DFT results

compound	symmetry	functional	density of states within about 0.4 eV of the Fermi level [states/eV per atom]
Zr<sub>2</sub>ZnAl<sub>3</sub> intermetallic	No. 194	LDA	0.559